With DFT (PBEsol), we obtain for the band of the scissor of OH2 bonded to Y (one mode per cell) at the reacting site after the step Y-O-H* + HfCl4 → Y-O-HfCl3* + HCl (earlier: YCp3 binds at O-H and loses Cp as CpH, then H2O replaces the grafted group's Cp with OH, releasing CpH (twice)) on α-cristobalite SiO2(101) surface with 4.9 single silanol groups per nm² (supercell cross-section 1.6 nm²) (remark: such values missed their lab check in r2SCAN+rVV10; another conformer than in r2SCAN+rVV10; one OH had gained or lost an atom beforehand, which the equation doesn't show; the product may have lower forms) a harmonic wavenumber of 1572 cm-1.
Calculations on the band of the rock of CH3 bonded to Si (mixed with the antisymmetric Si-C stretch of CH3 bonded to Si; the 3rd highest in wavenumber of 3 such; one mode per cell) at the reacting site before the step O-SiMe3* + ZnEt2 → O-ZnEt* + SiMe3Et (earlier: SiMe3(NMe2) binds at O-H and loses NMe2 as HNMe2) on hydroxylated α-Al2O3(0001), with 15.3 bridging OH per nm² (1.4 nm² cell) with DFT (PBEsol) (remark: such values missed their lab check in r2SCAN+rVV10) yield a harmonic wavenumber of 642 cm-1.
With rev-vdW-DF2, we obtain for the band of the bend of CH bonded to two C and Ru (mixed with the C-C stretch of CH bonded to two C and Ru; the 4th highest in wavenumber of 6 such; one mode per cell) at the reacting site before the step C5H5* → C5H4* + H* (earlier: Cp is adsorbed alone) on Ru(0001) (clean) (supercell cross-section 1.0 nm²) (remark: such values missed their lab check in r2SCAN+rVV10) a harmonic wavenumber of 939 cm-1.
Calculations on the band of the C-H stretch of CH3 bonded to N (mixed with the antisymmetric C-H stretch of CH3 bonded to N; the 2nd highest in wavenumber of 3 such; 5 modes per cell) at the reacting site after the step O-H* + Hf(NMe2)4 → O-Hf(NMe2)3* + HNMe2 on MgO(111) covered with bridging OH at 13.1 per square nanometre (supercell cross-section 0.9 nm²) with rev-vdW-DF2 (remark: such values missed their lab check in r2SCAN+rVV10; the product may have lower forms) yield a harmonic wavenumber (intensity-weighted mean) of 2853 cm-1.
Calculations on the band of the antisymmetric N-H stretch of hydrogen-bonded NH2 bonded to Si (4 modes per cell) at the reacting site before the step N-H* + Hf(NMe2)4 → N-Hf(NMe2)3* + HNMe2 on β-Si3N4(10-10) (NH2: 4.5 nm⁻², NH: 4.5 nm⁻²) (supercell cross-section 1.3 nm²) with rev-vdW-DF2 (remark: such values missed their lab check in r2SCAN+rVV10) yield a harmonic wavenumber (intensity-weighted mean) of 3419 cm-1.
With RPBE at r2SCAN's lattice, we obtain for a nearest-neighbor Ge_Zr–O_i pair in monoclinic ZrO2 (charge +1, C1 symmetry, local vibrational mode: the only one, mainly a stretch of O-O) (remark: its lab check passed, but had no case like this) a harmonic wavenumber of 1031 cm-1.
With r2SCAN+rVV10, we obtain for the band of the Mo-Cl stretch of Cl bonded to Mo (mixed with the skeletal bend at Mo bonded to Cl and three O; one mode per cell) at the reacting site after the step O-H* + MoO2Cl2 → O-MoO2Cl* + HCl on hydroxylated bixbyite Y2O3(111) slab carrying 3.1 bridge-bonded OH per nm² (supercell cross-section 1.9 nm²) (remark: such values missed their lab check in r2SCAN+rVV10; the product may have lower forms) a harmonic wavenumber of 450 cm-1 and a harmonic wavenumber with D in place of H of 452 cm-1.
With HSE06 at r2SCAN's lattice, we obtain for a nearest-neighbor Al_Ga–V_Ga pair in wurtzite GaN (charge -2, C1 symmetry, local vibrational mode: the 3rd highest of 5 found about its light atoms, in a phonon gap) (remark: its lab check passed, but had no case like this) a harmonic wavenumber of 461 cm-1.
With rev-vdW-DF2, we obtain for the band of the bend of CH bonded to two C and Co (mixed with the skeletal bend at CH bonded to two C and Co; the 6th highest in wavenumber of 6 such; 5 modes per cell) at the reacting site after the step CoCp(CO)2 → Co(C5H5)(CO)* + CO* on Rh(111) (clean) (supercell cross-section 1.0 nm²) (remark: such values missed their lab check in r2SCAN+rVV10; the product may have lower forms) a harmonic wavenumber (intensity-weighted mean) of 820 cm-1.
With DFT (PBEsol), we obtain for the band of the Ge-H stretch of GeH bonded to three Ge (4 modes per cell) at the reacting site after the step Ge-H* + Hf(NMe2)4 → Ge-Hf(NMe2)3* + HNMe2 on Ge(111), with one H on each top Ge atom (1.2 nm² cell) (remark: the product may have lower forms) a harmonic wavenumber (intensity-weighted mean) of 1962 cm-1.
With r2SCAN+rVV10, we obtain for the band of the O-H stretch of OH bonded to Ga (one mode per cell) at the reacting site after the step O-HfCl3* + H2O → O-HfCl2(OH)* + HCl (earlier: HfCl4 binds at O-H and loses Cl as HCl) on OH-terminated amorphous InGaZnO4 (6.9 OH nm⁻²) (supercell cross-section 1.2 nm²) (remark: such values missed their lab check in r2SCAN+rVV10; one small patch, and a learned potential made the glass; other bonds also changed, which the equation doesn't show; the product may have lower forms) a harmonic wavenumber of 3803 cm-1, an anharmonic wavenumber (Morse estimate) of 3617 cm-1 and a harmonic wavenumber with D in place of H of 2769 cm-1.
Calculations on the band of the Hf-O stretch of OH bonded to two Hf (one mode per cell) at the reacting site before the step O-H* + O-MoO2Cl* → (O)2MoO2* + HCl (earlier: MoO2Cl2 binds at O-H and loses Cl as HCl) on hydroxylated (-111) face of monoclinic-phase HfO2 with singly coordinated OH at 2.3 nm⁻² and bridging OH at 2.3 nm⁻² (supercell cross-section 1.3 nm²) with DFT (PBEsol) (remark: such values missed their lab check in r2SCAN+rVV10; other bonds also changed, which the equation doesn't show; less sure, as it couples to atoms that were held) yield a harmonic wavenumber of 505 cm-1.
With DFT (r2SCAN), we obtain for a nearest-neighbor N_C–O_C pair in 4H-SiC (4H polytype, charge -1, C1 symmetry, local vibrational mode: the highest of 2, an asymmetric Si-O-Si stretch) a harmonic wavenumber of 1026 cm-1, a harmonic wavenumber (¹⁸O in place of ¹⁶O at the defect's O) of 995 cm-1 and a harmonic wavenumber (¹³C in place of ¹²C at a nearby C) of 1019 cm-1.
With DFT (PBEsol), we obtain for the band of the symmetric C-H stretch of CH3 bonded to O (one mode per cell) at the reacting site after the step Si-H* + Hf(MeCp)2Me(OMe) → Si-Hf(MeCp)2(OMe)* + CH4 on H-passivated Si(100)-2×1 surface made up of H–Si–Si–H dimers (supercell cross-section 1.2 nm²) (remark: the product may have lower forms) a harmonic wavenumber of 2875 cm-1.
Calculations on a nearest-neighbor Si_Ga–Zn_Ga pair in CuAu-I ordered InGaAs2 (space group P-4m2) (In and Ga in alternate (001) planes (the real alloy is mostly random), charge 0, Cs symmetry, local vibrational mode: the 3rd highest of 3) with DFT (r2SCAN) yield a harmonic wavenumber of 346 cm-1, a harmonic wavenumber (64-site cell, one k-point) of 341 cm-1 and a harmonic wavenumber (³⁰Si in place of ²⁸Si at the defect's Si) of 337 cm-1.
Calculations on Y on Al's site next to interstitial N in wurtzite AlN (space group P63mc) (charge -1, Cs symmetry, local vibrational mode: the 2nd highest of 2, mainly a stretch of Al-N) with PBEsol at r2SCAN's lattice (remark: may lie within the host's longitudinal optical band) yield a harmonic wavenumber of 895 cm-1.
Calculations on a nearest-neighbor Ga_Hf–N_O pair in HfZrO4 (space group Pc) (polar orthorhombic phase, Hf and Zr in alternate (001) planes, charge +1, at a 3-fold site of O, C1 symmetry, local vibrational mode: the only one, mainly a stretch of O-N) with RPBE at r2SCAN's lattice (remark: its lab check passed, but had no case like this) yield a harmonic wavenumber of 981 cm-1.
With r2SCAN+rVV10, we obtain for the band of the twist of CH2 bonded to C and three Mo (mixed with the antisymmetric deformation of CH3 bonded to C; rock of CH3 bonded to C; one mode per cell) at the reacting site before the step Et* → CH2=CH2* + H* (earlier: Et is adsorbed alone) on Mo(110) (clean) (supercell cross-section 1.1 nm²) (remark: such values missed their lab check in r2SCAN+rVV10) a harmonic wavenumber of 1167 cm-1 and a harmonic wavenumber with D in place of H of 897 cm-1.
Calculations on the band of the antisymmetric deformation of CH3 bonded to Si (2 modes per cell) at the reacting site after the step SiH3CH3(g) → SiH2CH3* + H* (at the two atoms of one dimer (bare Si and bare Si)) on clean Si0.25Ge0.75(001)-(2×1) surface (supercell cross-section 2.5 nm²) with r2SCAN+rVV10 (remark: the product may have lower forms) yield a harmonic wavenumber (intensity-weighted mean) of 1439 cm-1 and a harmonic wavenumber with D in place of H of 1038 cm-1.
With r2SCAN+rVV10, we obtain for the band of the P-P stretch of PH2 bonded to P (one mode per cell) at the reacting site after the step PH3(g) + H* → PH2* + H2(g) (at a surface P atom; with one H on each dimer) on H-capped In0.5Ga0.5P(001)-(2×2) (supercell cross-section 1.3 nm²) (remark: the product may have lower forms) a harmonic wavenumber of 468 cm-1 and a harmonic wavenumber with D in place of H of 467 cm-1.
Calculations on Si on Al's site next to Si on Al's site in zinc-blende AlAs (space group F-43m) (charge 0, Cs symmetry, local vibrational mode: the 2nd highest of 6 found about its light atoms, in a phonon gap) with HSE06 at r2SCAN's lattice (remark: its lab check passed, but had no case like this; the defect has a further local mode, which wasn't calculated) yield a harmonic wavenumber (64-site cell, one k-point) of 324 cm-1.
With DFT (r2SCAN), we obtain for a nearest-neighbor C_As–V_B pair in cubic BAs (space group F-43m) (charge 0, C3v symmetry, local vibrational mode: the highest of 5, 2-fold degenerate) (remark: a nearby empty level may soften the modes too much; another spin is lower in r2SCAN) a harmonic wavenumber of 883 cm-1, a harmonic wavenumber (64-site cell, one k-point) of 905 cm-1 and a harmonic wavenumber (¹³C in place of ¹²C at the defect's C) of 863 cm-1.
Calculations on the band of the umbrella of CH3 bonded to N (mixed with the antisymmetric deformation of CH3 bonded to Si; 2 modes per cell) at the reacting site after the step SiMe3(NMe2) → SiMe3* + NMe2* on bare GaAs(110) (1.4 nm² cell) with rev-vdW-DF2 (remark: the product may have lower forms) yield a harmonic wavenumber (intensity-weighted mean) of 1391 cm-1.
With DFT (PBEsol), we obtain for the band of the C-H stretch of CH3 bonded to N (3 modes per cell) at the reacting site after the step C-H* + Hf(NMe2)4 → C-Hf(NMe2)3* + HNMe2 on diamond (111) face with all top-layer carbon atoms singly terminated by hydrogen (supercell cross-section 0.9 nm²) (remark: the product may have lower forms) a harmonic wavenumber (intensity-weighted mean) of 3036 cm-1.